First-principles data

| crystal | case | theory | remark | log10 of the rate constant in s⁻¹ from the adsorbed state at 100 °C | log10 of the rate constant in s⁻¹ from the adsorbed state at 200 °C | log10 of the rate constant in s⁻¹ from the adsorbed state at 300 °C | log10 of the rate constant in s⁻¹ from the adsorbed state at 400 °C |
|---|---|---|---|---|---|---|---|
| wurtzite ZnO(10-10), hydroxylated with 3.0 nm⁻² terminal OH, 3.0 nm⁻² bridging OH and 3.0 nm⁻² H₂O | reaction O-H* + AlMe2(OiPr) → O-AlMe(OiPr)* + CH4 (first ligand exchange), 1.34 nm² cell | transition-state theory on r²SCAN+rVV10 | this method missed its lab check on barriers | 3.3 | 5.3 | 6.6 | 7.5 |